DFT results

InGa2AlO6 [R3] by GW (G₀W₀@PBE) => theoretical Eg^dir 4.561 eV
InAgBr2 [R3m], at 2 GPa by PBEsol => lattice parameter a 3.925 Å, cell parameter along the c axis 26.96 Å, ρ 5.296 g/cm3, average nearest-neighbour interatomic distance 2.678 Å, shortest Ag–neighbor distance in the first coordination shell 2.550 Å, maximum first-shell bond length around silver 2.632 Å
cubic ordered Ga0.75Al0.25N [P-43m, no. 215], uniaxially strained by +0.5% along [111] by r²SCAN+D3(BJ) => theoretical Eg 2.69 eV [experiment: Ga0.75Al0.25N (alloy): optical gap = 4.2 eV (film, nanostructure, 10 K, approximate absorption edge, waveguide layer in GaN quantum dot heterostructure, photoluminescence excitation)]
tetragonal AlN3Sc2 [I-4m2, no. 119] by PBE => volume per atom 13.2 Å³/atom